Computed values

## BaSrZr2O6 in Amm2, orthorhombic
LDA results
calculated minimum direct band gap: 3.415 eV